DFT results

bare Ru(0001) slab, reaction RuCpEt(CO)2 → Ru(C5H5)Et(CO)* + CO* (RuCpEt(CO)2 = dicarbonyl(cyclopentadienyl)(ethyl)ruthenium) at a full inhibitor layer of bis(dimethylamino)dimethylsilane (bound by SiMe2(NMe2)2 → SiC6H17N2* + ½ H2; 1.9 per nm²), less one molecule per cell,, 1.57 nm² cell | optB88-vdW//r²SCAN+rVV10 (remark: not checked against measurements) | ΔE_rxn (separated reactants → adsorbed products) -2.74 eV
a-Si3N4 slab terminated by NH2 (4.3 nm⁻²) and NH (4.3 nm⁻²), reaction AcOH → OAc* + H* (by O-H scission, opening one of the surface's Si-N bonds; AcOH = acetic acid), 1.16 nm² cell | ωB97M-V//r²SCAN+rVV10 (remark: not checked against measurements; its edge-sharing tetrahedra may be unusually reactive; one patch of a glass that a learned potential made; the slab has a lower form) | ΔE_rxn (separated reactants → adsorbed products) -1.25 eV
the reaction CHC(O)O* + O* → CC(O)O* + OH* on Ir(211) | RPBE//rev-vdW-DF2 (remark: not checked against measurements) | reaction energy at infinite separation of the adsorbed species -0.34 eV
oxygen atom transfer from the adsorbed CH(O)CHCHCHCH ring to the Mo(110) surface to leave adsorbed Cp | rev-vdW-DF2 (remark: not checked against measurements) | reaction energy at infinite separation of the adsorbed species -1.64 eV
the reaction NH3* → NH2* + H* on Rh(111) precovered with 1.9 acac per nm², 1.57 nm² cell, acac: acetylacetonate | rev-vdW-DF2 (remark: not checked against measurements) | reaction energy at infinite separation of the adsorbed species 0.32 eV
amorphous Al2O3 with 7.2 OH per 100 Å² of surface, reaction [C6H4N3]* + MoCl5 → Cl* + [C6H4N3]MoCl4 at a full inhibitor layer of benzotriazole (bound by benzotriazole + OH* → C6H4N3* + H2O; 3.6 per nm²), less one molecule per cell,, 1.11 nm² cell | optB88-vdW//r²SCAN+rVV10 (remark: not checked against measurements; one patch of a glass that a learned potential made; the slab has a lower form) | ΔE_rxn (separated reactants → separated products) 0.64 eV
amorphous SiO2 with 4.1 OH per 100 Å² of surface, reaction O-H* + Ru(tmm)(CO)3 → O-Ru(CO)3(tmm·H)* (Ru(tmm)(CO)3 = tricarbonyl(trimethylenemethane)ruthenium) at a full inhibitor layer of (dimethylamino)trimethylsilane (bound by SiMe3(NMe2) + H* → SiC3H9* + C2H7N; 2.8 per nm²), 1.45 nm² cell | ωB97M-V//r²SCAN+rVV10 (remark: not checked against measurements; one patch of a glass that a learned potential made; the slab has a lower form) | ΔE_rxn (separated reactants → adsorbed products) 1.22 eV
bare Cu(111) slab, reaction Co(CO)3(NO) → Co(CO)2(NO)* + CO*, 0.88 nm² cell | RPBE//r²SCAN+rVV10 (remark: not checked against measurements) | ΔE_rxn (separated reactants → adsorbed products) 0.25 eV
reaction Ni(iPr-dad)* → Ni(CH3CH(CH3)NCHCHNC(CH3)CH3)* + H* on Al/Ni-terminated NiAl(110), iPr-dad: 1,4-diisopropyl-1,4-diazabutadiene | r²SCAN+rVV10//rev-vdW-DF2 (remark: this method puts whole depositions too far uphill) | reaction energy at infinite separation of the adsorbed species 0.03 eV
bare TiN(100), reaction [C4H7O]* + Hf(NMe2)4 → NMe2* + [C4H7O]Hf(NMe2)3* (Hf(NMe2)4 = tetrakis(dimethylamido)hafnium) at a full inhibitor layer of butanal (bound by butanal → C4H7O* + ½ H2; 5.6 per nm²), less one molecule per cell,, 1.78 nm² cell | r²SCAN+rVV10 (remark: not checked against measurements) | ΔE_rxn (separated reactants → adsorbed products) 0.45 eV
bare W(110) slab, reaction HfCp(OMe)3 → Hf(C5H5)(OMe)2* + OMe* (HfCp(OMe)3 = (cyclopentadienyl)trimethoxohafnium) at a full inhibitor layer of bis(dimethylamino)dimethylsilane (bound by SiMe2(NMe2)2 → SiC4H12N* + C2H6N*; 1.3 per nm²), 1.48 nm² cell | rev-vdW-DF2//r²SCAN+rVV10 (remark: not checked against measurements; the inhibitors move aside, over an unknown barrier) | ΔE_rxn (separated reactants → adsorbed products) 1.26 eV
reaction SiO* → O* + Si* on Si-terminated NbSi2(10-12) | RPBE//rev-vdW-DF2 (remark: not checked against measurements; the surface itself rearranges) | reaction energy at infinite separation of the adsorbed species -0.37 eV